Ca3Zr4O4 (P-3m1) / r²SCAN / ΔH_f -2.24 eV atom⁻¹
cubic Pr4MgNi (F-43m) / r²SCAN (remark: 4f moments left out) / magnetic moment 0.00 Bohr magnetons per atom
Tl2Ir2O7 (Imma), (101) surface / r²SCAN / surface energy γ 1.20 J m⁻²
HfZr3O8 (P-42m) / r²SCAN / magnetic moment 0.00 Bohr magnetons per atom
monoclinic Ba6Ga2TeO12 (C2/m) / r2SCAN+rVV10 / bulk modulus B 93 GPa
tetragonal BeAlF5 (P4/n) / r²SCAN / ΔH_f -3.69 eV atom⁻¹
orthorhombic Ta5WCrC5 (Cmmm) / r²SCAN / V/N 11.7 Å³ per atom
orthorhombic Pb2PtSn3O12 (Cmmm) / HSE / computed band gap in the presence of spin-orbit coupling 1.35 eV